First-principles data

r2SCAN meta-GGA gives 2H-LiTaSe2 an E_f of -1.15 eV per atom.
r2SCAN meta-GGA gives ZnPdF4 in I4_1md a magnetization M of 0.00 Bohr magnetons per atom.
r2SCAN meta-GGA gives Y2Co2IrB6 in Cmmm an average volume per atom of 10.8 Å^3/atom.
r²SCAN+rVV10 predicts that ZrVCrAl in F-43m has a magnetization M of 0.00 Bohr magnetons per atom.
GGA-PBEsol predicts that NaSrP in P6_3/mmc has an average volume per atom of 24.5 Å^3/atom.
r2SCAN meta-GGA gives Th4Pa3Ru3 in P63mc an E_f of -0.37 eV per atom.
GGA-PBE gives Ta2VCo3 in R-3m a magnetization M of 0.00 Bohr magnetons per atom.
r²SCAN fit to orders, mean field gives AgCr2Te3I in Ima2 a mean-field TC from exchange constants fitted to the energies of magnetic configurations of 451 K.
r²SCAN+rVV10 predicts that Tl2Sb2S in R3m has an average volume per atom of 31.0 Å^3/atom.
r²SCAN+rVV10 gives AcThPSe3 in P2_1/m an E_f of -1.91 eV per atom.
r2SCAN meta-GGA gives Zr3V5Co in Imma a crystal density of 6.71 g/cm³, a decomposition energy (negative if stable) of 31 meV atom⁻¹, a crystal binding energy relative to isolated atoms of 5.06 eV per atom and a density of states at the Fermi level of 1.07 per eV per atom.
r2SCAN meta-GGA gives ScCo6SiP3 in P-6m2 a crystal density of 6.85 g/cm³, a crystal binding energy relative to isolated atoms of 4.97 eV per atom and a density of states at the Fermi level of 0.31 per eV per atom.
r²SCAN0 predicts that RbClO3 in R3m has a calculated minimum vertical gap between the valence and conduction bands of 8.15 eV, a crystal density of 3.28 g/cm³ and a decomposition energy (negative if stable) of 159 meV atom⁻¹. Experimentally, it has a density of 3.19 g/cm³ (hexagonal).
HSE06 hybrid DFT gives In4SnS8 in R3m an E_f of -0.60 eV per atom.
r2SCAN meta-GGA predicts that LuInO3 in Pnma has a magnetization M of 0.00 Bohr magnetons per atom.
r²SCAN+rVV10 predicts that AgRuF7 in Imma has a largest atomic magnetic moment of 1.55 Bohr magnetons and a saturation magnetisation μ_0M_s of 0.00 T.
r²SCAN+U predicts that Mn4AsCl5 in Cmmm has a largest atomic magnetic moment of 4.49 Bohr magnetons, a saturation magnetisation μ_0M_s of 0.00 T and an energetic preference for ferromagnetism over the lowest-lying alternative ordering of -34 meV per magnetic atom.
r2SCAN meta-GGA gives CaFe2O2S2 in P2_1/c a magnetization M of 0.00 Bohr magnetons per atom.
r2SCAN meta-GGA predicts that CaGaSi in P-6m2 has a crystal density of 3.57 g/cm³, a crystal binding energy relative to isolated atoms of 3.73 eV per atom and a density of states at the Fermi level of 0.29 per eV per atom.
r2SCAN meta-GGA predicts that PtPb4 in P4/nbm has an E_f of -0.17 eV per atom.
r2SCAN meta-GGA gives KZnSb in P-6m2 an E_f of -0.51 eV per atom.
r²SCAN+D4 predicts that PBrCl2 in P-1 has a magnetization M of 0.00 Bohr magnetons per atom.
HSE06 hybrid DFT gives Li2AgAlP2 in P-4m2 a calculated minimum vertical gap between the valence and conduction bands of 1.91 eV.
r²SCAN+U fit to orders gives Rb2MgCrF6 in P4/mmm (transition: Néel) a Curie-Weiss temperature from energy mapping of -20 K.
r²SCAN+rVV10 predicts that scandium thiophosphate in C2/m has an average volume per atom of 22.6 Å^3/atom.
r2SCAN meta-GGA gives VMoB2 in Amm2 a bulk elastic modulus of 308 GPa.
GGA-PBE predicts that alpha-lithium iridate in C2/m has an E_f of -1.40 eV per atom.
GGA-PBE gives Ce2Co3Si in P6_3/mmc a crystal density of 8.74 g/cm³, a crystal binding energy relative to isolated atoms of 5.22 eV per atom and a density of states at the Fermi level of 0.90 per eV per atom.
r²SCAN+U gives Ca2CrVO6 in P2_1/c an average volume per atom of 10.6 Å^3/atom.
r2SCAN meta-GGA predicts that ThPt2Ge2 in I4/mmm has a magnetization M of 0.00 Bohr magnetons per atom.
r2SCAN meta-GGA predicts that MgNiO2 in P4/mmm has a largest atomic magnetic moment of 1.56 Bohr magnetons, a saturation magnetisation μ_0M_s of 0.00 T and an energetic preference for ferromagnetism over the lowest-lying alternative ordering of -197 meV per magnetic atom.
r2SCAN meta-GGA gives BaSnN2 in R-3m a crystal density of 7.41 g/cm³, a decomposition energy (negative if stable) of 316 meV atom⁻¹ and a crystal binding energy relative to isolated atoms of 3.92 eV per atom.